Computed values

crystal; symmetry; case; method; remark; E_vac − E_CBM [eV]
(010)-oriented Cd2ZnS2Te surface; Cm; 6.2 Å film; BEEF-vdW; -; 4.12
(001)-oriented TiVO4 surface; Pmma; 9.4 Å film; HISS; doubtful; 5.44
(010)-oriented K2PdS2 surface; Cmc21; 17.2 Å film; TASK; -; 2.12
Cd4S3Te; R3m; (11-20) surface, 4.2 Å film; BLYP+D3; -; 3.08
(110)-oriented Ta2S3 surface; P21/m; 5.7 Å film; r2SCAN; -; 4.45
CaTiF6 (calcium hexafluorotitanate); C2/m; (100) face, 12.3 Å film; HSE06; -; 4.01
LuH2O2Cl; P21/m; (010) surface, 3.5 Å film; r2SCAN; -; 1.57
(11-20)-oriented Cd2HgSSe2 surface; P3m1; 4.3 Å film; HISS; -; 3.65
Cs2ThH2S4; P-1; (110) surface, 13.1 Å film; HSE12s; -; 1.90
CdI2; -; Hg substituting for Cd in a sheet, 1 in 16; AM05; -; 3.98
CuTa2O6 (copper(II) tantalate); Imm2; (100) face, 5.7 Å film; r2SCAN; -; 5.89
Ag3AsS4; Pmn21; (100) surface, 11.6 Å film; HISS; -; 3.94
(100)-oriented Zn5S2SeTe2 surface; I-4m2; 8.1 Å film; PBEsol; -; 3.72
(001)-oriented CaCoF4 surface; I41/a; 5.5 Å film; LDA; -; 4.96
(100)-oriented Pb3Sn2Se2Te3 surface; C2/m; 6.4 Å film; SCAN+rVV10; -; 4.32
(100)-oriented Cu2AlBSe4 surface; I-4; 5.4 Å film; PBEsol; doubtful: the cells may differ in a second way, such as a distortion that only some of them made, so their differences needn't come from the stated change; 4.81
(100)-oriented TlPbBr3 surface; Cmcm; 8.7 Å film; r2SCAN+rVV10; -; 2.99
(101)-oriented La2Hf2O5Se2 surface; I4/mmm; 4.0 Å film; r2SCAN; -; 2.29
NpI3; Cmcm; sheet, 1 layer; HISS; -; 3.74
(010)-oriented InAl3P3As surface; Cm; 6.0 Å film; N12-SX; -; 4.76
(010)-oriented Ge3SiC surface; Cm; 5.5 Å film; optB88-vdW; -; 4.40
(11-20)-oriented Ba2AuCuAs2 surface; P-6m2; 11.0 Å film; PBEsol; -; 3.27
YLuS3; Cmcm; (110) surface, 14.3 Å film; HSE06; -; 4.23
(100)-oriented SrCaTe4 surface; P4/nbm; 13.7 Å film; sX-LDA; -; 3.99